First-principles data

InGaN2 (space group No. 156), P3m1 order with 12% unlike pairs | DFT-PBE (remark: doubtful: it includes the strain energy of another functional's geometry) | energy relative to the P3m1 order with 25% unlike pairs -0.018 meV/atom
HfSiC2 (space group No. 156), P3m1 order with 12% unlike pairs | DFT-PBE (remark: doubtful: it includes the strain energy of another functional's geometry) | energy relative to the P3m1 order with 25% unlike pairs -30.92 meV/atom
In2PSb (space group No. 156), P3m1 order with 12% unlike pairs | DFT-r2SCAN | energy relative to the P3m1 order with 25% unlike pairs -2.332 meV/atom
MgZnSe2 (space group No. 156), P3m1 order with 12% unlike pairs | DFT-HSE06 (remark: doubtful: it includes the strain energy of another functional's geometry) | energy relative to the P3m1 order with 25% unlike pairs -1.487 meV/atom
Cd2SSe (space group P3m1), P3m1 order with 12% unlike pairs | DFT-PBEsol | energy relative to the P3m1 order with 25% unlike pairs -0.237 meV/atom
Pt4S3Se5 (space group No. 156), P3m1 order with 12% unlike pairs | DFT (LDA) (remark: doubtful: it includes the strain energy of another functional's geometry) | energy relative to the P3m1 order with 25% unlike pairs 2.116 meV/atom
Al4TeSeS2 (space group No. 156), P3m1 order with 0% unlike pairs | PET-OMAD-S+D3(BJ) (machine-learned potential) | energy relative to the P3m1 order with 25% unlike pairs 0.577 meV/atom
GaAlN2 (space group No. 156), P3m1 order with 50% unlike pairs | DFT-PBEsol | energy relative to the P3m1 order with 25% unlike pairs 1.651 meV/atom
Ga3Al5As8 (space group No. 156), P3m1 order with 12% unlike pairs | DFT-r2SCAN | energy relative to the P3m1 order with 25% unlike pairs -0.678 meV/atom
InAlN2 (space group No. 156), P3m1 order with 50% unlike pairs | DFT-r2SCAN (remark: doubtful: it includes the strain energy of another functional's geometry) | energy relative to the P3m1 order with 25% unlike pairs -1.727 meV/atom